Computed values

According to r²SCAN+rVV10, gallium triiodide [P2₁/c, no. 14] has a calculated bandgap energy of 2.46 eV. According to r²SCAN+rVV10, Na₂CdGeS₄ [I4̄, no. 82] has a conduction-band effective mass parallel to the ab plane of 0.33 m_0 and an effective mass of electrons along the crystallographic c axis of 0.34 m_0. At the r²SCAN level, V3AsN [Cmcm] shows a net magnetic moment μ of 0.00 μB/atom. According to r²SCAN+rVV10, AgCuAs₂Se₄ [Fmm2, no. 42] has a density of states at the Fermi level of 0.19 per eV per atom. At the r²SCAN+rVV10 level, Sr₃Zn₂Bi₄ [C2/m, no. 12] shows an absorption cross section per unit volume of a small sphere in water from 400 to 700 nm of 8.5 μm²/μm³ and an absorption cross section per unit volume of a small sphere in water from 700 to 1350 nm of 2.7 μm²/μm³. According to r²SCAN+rVV10, Ca₇SeCl₁₂ [R3̄, no. 148] has a 4p orbital population per Se atom (occupied states) of 5.5, a centre of gravity of the occupied Se 4p states with respect to the top of the valence band of -0.24 eV, a 3p orbital population per Cl atom (occupied states) of 5.8 and a centre of gravity of the occupied Cl 3p states with respect to the top of the valence band of -1.86 eV. At the r²SCAN level, La₂Rh₄Ge₃As [P4̄m2, no. 115] shows an elastic stiffness C11 of 213 GPa, an elastic stiffness C12 of 94.6 GPa, an elastic stiffness C13 of 112 GPa, an elastic stiffness C33 of 198 GPa, an elastic stiffness C44 of 61.0 GPa and an elastic stiffness C66 of 44.9 GPa. At the r²SCAN+U level, Ba₂Ta₃WO₁₂ [R3̄m, no. 166] shows a minimum W–O interatomic distance of 1.96 Å, a minimum Ta–O interatomic distance of 1.98 Å and a minimum Ba–O interatomic distance of 2.78 Å. According to r²SCAN+rVV10, BaAcAlS₄ [P2₁/m, no. 11] has a me* of 0.70 m_0. According to r²SCAN+rVV10, Na3Bi2UTe6 [C2/m] has a valence-band separation Ev1 − Ev2 within the VBM spin channel of 0.03 eV. At the r²SCAN+rVV10 level, Cs₂AgYbCl₆ [Fm3̄m, no. 225] shows a net magnetic moment μ of 0.00 μB/atom. According to r²SCAN+rVV10, CsK₂Na₃I₆ [C2/m, no. 12] has a Vzz at the Cs nucleus of -4.32 ×10²¹ V/m², an electric field gradient asymmetry η at the cesium nucleus of 0.69, a magnitude of e²qQ/h at the Cs site of 0.358 MHz, a Cs NQR frequency ν_NQR (highest line) of 0.073 MHz, a Vzz at the K nucleus of -0.70 ×10²¹ V/m² and an electric field gradient asymmetry η at the potassium nucleus of 0.29. According to r²SCAN+U, MgGaCrO₄ [P4₁22, no. 91] has a ΔE_hull of 22 meV per atom and a mass density of 4.80 g/cm^3. According to r²SCAN, V₄W₂Al₃ [P1̄, no. 2] has a density of states at the Fermi level of 0.54 per eV per atom. At the r²SCAN+U level, Y₂NiPdO₆ [P2₁/c, no. 14] shows a 4d orbital population per Y atom (occupied states) of 1.2, a centre of gravity of the occupied Y 4d states with respect to the top of the valence band of -3.29 eV, a 3d orbital population per Ni atom (occupied states) of 8.2, a centre of gravity of the occupied Ni 3d states with respect to the top of the valence band of -2.89 eV, a 4d orbital population per Pd atom (occupied states) of 7.9 and a centre of gravity of the occupied Pd 4d states with respect to the top of the valence band of -3.81 eV. At the r²SCAN+rVV10 level, C₃H₆N₈O [P2₁/c, no. 14] shows a formation energy of -0.12 eV/atom.